| compound | symmetry | case | method | remark | result | experiment |
|---|---|---|---|---|---|---|
| Ba3CaCe4P8 | R-3m | - | DFT-r2SCAN | - | computed minimum direct band gap 0.73 eV | - |
| TaMo2Si6 | I4/mmm | (110) surface | DFT-r2SCAN | - | surface energy 2.27 J m-2 | - |
| Ir4Sn7Ge | P-43m | - | r²SCAN, from the optical spectrum | - | plasma frequency of the conduction electrons 5.16 eV | - |
| As2CsKZn2 | P-3m1 | - | r²SCAN+rVV10 | - | net magnetization 0.00 Bohr magnetons per atom | - |
| BaCuO2 | Cmcm | - | an independent-particle absorption spectrum (r²SCAN+U) | - | theoretical maximum solar cell efficiency for a film 100 nm thick 24.3 % | - |
| Ba2HInO3 | P4/nmm | bands: r2scan, direction: fastest, kelvin: 300, field: 100, length: 50 | Monte Carlo on r²SCAN's valleys | still rising where the simulation ends | peak electron drift velocity 1.33 10⁷ cm/s | - |
| NdO4Sr3 | Pm-3m | - | DFT-r2SCAN | 4f levels left out | computed band-gap energy 0.00 eV | - |
| BaBi2O4 | C2/c | - | r²SCAN+rVV10 with the gap of HSE06, with independent particles | - | extinction coefficient κ of the film at a wavelength of 193 nm 1.04; optical constant n of the film at a wavelength of 193 nm 2.22 | - |
| ClOSb | P21/c | - | r²SCAN+rVV10 | - | ρ_calc 4.79 g/cm³; energy above the convex hull of competing phases 15 meV atom⁻¹; cohesive energy 3.64 eV/atom | - |
| SiB4As3 | P-43m | - | DFT-r2SCAN | - | electron-phonon-coupling-weighted log-average phonon energy 47.5 meV; λL (clean limit, r2SCAN) 47 nm; coherence length ξ of the defect-free superconductor calculated with the r2SCAN functional 825 nm; electron–phonon coupling constant times mean square phonon energy in r2SCAN 1565 meV² | - |
| Bi4InSb3Sn4 | P3m1 | - | r²SCAN+rVV10 | - | net magnetization 0.00 Bohr magnetons per atom | - |
| CdCl3Rb | Pnma | - | DFT-HSE06 | - | computed minimum direct band gap 5.23 eV | - |
| BaGa3O16Si5Tl | P1 | temperature: 300 | Boltzmann equation in PET-MAD, on a structure that the potential relaxed and DFT didn't | - | MLIP-predicted mean relative line width of the phonon modes at 300 K from the Peierls-Boltzmann equation 9.34 % | - |
| ordered Mg0.5Zn0.5O | P-6m2 | - | ensemble Monte Carlo (on r²SCAN's valleys corrected by HSE06) | - | peak electron drift velocity 2.56 10⁷ cm/s; field required for 90% of maximum electron velocity 370 kV/cm; longitudinal electron mobility (∥ E, Monte Carlo) 200 cm²/(V s); average carrier energy for electrons under a 300 kV/cm applied field 0.147 eV; average electron velocity over the first 50 nm at 300 kV/cm 1.83 10⁷ cm/s; v_drift (electrons, F = 300 kV/cm) 1.94 10⁷ cm/s | - |
| GaO6Sb3 | P21/c | - | r²SCAN+rVV10 | - | net magnetization 0.00 Bohr magnetons per atom | - |
| BaNbO6RbSn | P63mc | - | DFT-r2SCAN | - | K0 110 GPa | - |
| F9O6Y7 | Pc | temperature: 300 | DFT-HSE06 | - | lattice thermal conductivity along the most conductive direction at 300 K from the Boltzmann transport equation with HSE06 2.48 W m⁻¹ K⁻¹; directionally averaged lattice thermal conductivity κL of the isotopically pure crystal at 300 K from the HSE06 phonon BTE 2.06 W m⁻¹ K⁻¹; proportion of heat-carrying phonon scattering due to 4-phonon interactions at 300 K (Peierls-Boltzmann equation, HSE06 hybrid functional) 8.0 %; thermal-conductivity-weighted median phonon mean free path at 300 K from HSE06 BTE calculations 6.5 nm; 300 K lattice thermal conductivity (LTC) along a from the Peierls–Boltzmann equation using HSE06 1.86 W m⁻¹ K⁻¹; b-axis lattice thermal conductivity at 300 K (HSE06, phonon BTE) 1.84 W m⁻¹ K⁻¹ | - |
| In5O2Y | P-3m1 | - | DFT-r2SCAN | - | ρ_calc 6.39 g/cm³; cohesive energy 4.05 eV/atom; density of states at the Fermi level 0.37 per eV per atom | - |
| ordered Cd0.15Zn0.85O | Pm | - | DFT-HSE06 | - | ΔHf -1.46 eV/atom | - |
| half-Heusler ScNiSb | F-43m | temperature: 300, bands: hse06, carriers: holes, doping: 19 | r²SCAN's bands fitted to HSE06's (without spin-orbit coupling) | - | Eg (HSE06) of the input bands 0.39 eV | - |
| chalcopyrite As2CdSi | - | - | DFT-r2SCAN | - | ε∞ (r2SCAN) 11.38 | electronic permittivity = 11.6 (in the basal plane) |
| Li5Ir4F | R-3m | - | r²SCAN+rVV10 | - | shear elastic modulus 64 GPa; Young's modulus 170 GPa | - |
| GeS2 | Pmc21 | - | DD-r²SCANH with spin-orbit coupling | - | offset of the lowest direct gap above the band gap computed with DD-r²SCANH 0.03 eV | - |
| ErRu4TaZr2 | P4/mmm | - | Meep, on r²SCAN | - | polarization extinction ratio (PER) of the wire grid at 365 nm 43.7 dB; transmission of the wire grid at 365 nm 62 % | - |
| H6Na2Pd | Fm-3m | - | r²SCAN+rVV10 | - | ΔHf -0.24 eV/atom | - |
| In4Sb3P | Pmm2 | (010) surface | r²SCAN+rVV10 | - | surface energy 0.57 J m-2 | - |
| Lu5N6Y | C2/m | - | DFT-r2SCAN | - | cell volume per atom 13.5 Å³ per atom | - |
| ordered Ga0.2Al0.8As | I-4 | - | DFT-HSE06 | - | computed minimum direct band gap 2.55 eV; computed fundamental gap including spin–orbit effects 1.96 eV | - |
| ordered Zr0.75Ti0.25O2 | P21 | - | r²SCAN+rVV10 | - | shear elastic modulus 85 GPa; Young's modulus 210 GPa | - |
| CaInSrTe4Y | P2/m | - | HSEsol | - | cell volume per atom 33.4 Å³ per atom | - |
| BaLiO | P4/nmm | - | DFT-r2SCAN | - | absolute reflectance anisotropy between polarizations at 633 nm 4 points; CIELAB a* − b* 27 | - |
| LaSmO2Te | P3m1 | - | DFT-HSE06 | 4f moments left out | net magnetization 0.00 Bohr magnetons per atom | - |